Computed values

KAs4O6I in P6/mmm by optB86b-vdW -> crystallographic density D_x 4.21 g/cc, energy above the convex hull of competing phases -46 meV per atom
LaLu2Cu3Si3 in P-6m2, (0001) facet, alternative termination by DFT-r2SCAN -> surface energy 1.59 J/m²
NbRh in Pmma by DFT-PBE -> formation energy -0.42 eV per atom
YNbSi in P4/nmm, compare: mixture by DFT-PBE -> DFT-PBE atomic volume 20.84 Å³ per atom, PBE formation energy -0.655 eV per atom, largest local magnetic moment in PBE 0.18 Bohr magnetons
La2PdAu in P2_1/m by DFT-r2SCAN -> formation energy -0.87 eV per atom
RaAc2Pd2Pt in Cmcm, (010) facet by RPBE -> DFT (RPBE) adsorption energy for O* -0.45 eV
cubic GaN, doped with 10^15.8 cm⁻³ Mg, grown at 850 °C with anion share 0.9 and 10^−2 bar of hydrogen, annealed at 800 °C by our DFT code (r2SCAN) (remark: hydrogen from H2 or its compound with the anion, whichever gives it the lower chemical potential) -> Fermi energy ε_F at a temperature of 300 K 0.250 eV, acceptor ionization energy E_A 0.127 eV
GdAl in Cmcm by DFT-r2SCAN -> crystallographic density D_x 6.40 g/cc, energy above the convex hull of competing phases 30 meV per atom, E_coh per atom 4.25 eV per atom, N(E_F) 0.38 per eV per atom; vs measured: GdAl (rhombic, Pbcm): density 6.374 g/cm³ (X-ray density)
LaAg2In in Fm-3m by DFT-PBE -> crystallographic density D_x 8.17 g/cc, E_coh per atom 3.27 eV per atom, N(E_F) 0.40 per eV per atom
UNiAs2 in P4/nmm by DFT-r2SCAN -> average altermagnetic spin splitting 0.000 eV, maximum altermagnetic splitting ΔE_max 0.00 eV, spin polarisation of the current along its most favourable direction 0.0 %
lithium cesium tungstate in P2_1/c by DFT-r2SCAN -> atomic volume 19.1 Å³ per atom
CdSb2O6 in P4_2/mnm by DFT-HSE06 -> theoretical smallest direct gap 2.21 eV
beryllium-doped GaAs containing 6 mol% GaSb, with a dopant concentration of 10^19.28 cm⁻³, grown at 590 °C and anion share 0.7 by HSE (33% exact exchange) defect energies in mass action (remark: in holes, at the solubility limit) -> log₁₀ of the upper limit on doping in cm⁻³ 19.26
Na-doped CuGaSe2 (10^18.5 cm⁻³) grown at 600 °C with an anion share of 0.7 and a Cu share of 0.6 by our DFT code (r2SCAN) -> log₁₀ solid solubility (cm⁻³) 18.76, dopant chemical potential relative to saturation -0.0453 eV
Mg2Rh2Al in I4/mmm by DFT-r2SCAN -> atomic volume 15.3 Å³ per atom
Hf2CuSi4 in Cmcm by DFT-r2SCAN -> net magnetic moment μ 0.00 μB/atom
LaMgSn in Pnma, (210) facet by RPBE -> RPBE E_ads(N2, molecular) -1.00 eV
V2BN in Cmcm by r2SCAN+rVV10 -> formation energy -1.14 eV per atom
CaNiSi2 in Cmcm, (131) surface, no spin by DFT-r2SCAN -> surface energy 1.20 J/m²
Si:Ga ([Ga] = 10^19.43 cm⁻³) grown at 650 °C by VASP (PBEsol) (remark: an upper limit) -> log10 of the compensating charge concentration in cm⁻³ 12
Cu2SiSe3 in C2 by r2SCAN+rVV10 -> crystallographic density D_x 5.32 g/cc, energy above the convex hull of competing phases 31 meV per atom, E_coh per atom 3.86 eV per atom; vs measured: Cu2SiSe3 (β, monoclinic, Cc): density 5.15 g/cm³
Ca2CuSi in Amm2 by DFT-r2SCAN -> atomic volume 24.1 Å³ per atom
TiTaWB6 in R3m, H at an interstitial site by DFT-r2SCAN -> binding energy of a single interstitial H atom -2.45 eV, relaxation volume of one H interstitial 4.8 Å³, Δμ_tot of the cell upon incorporation of a single H atom 0.00 Bohr magnetons
HfPdGe in Pnma, (101) facet by r2SCAN+rVV10 -> surface energy 2.31 J/m²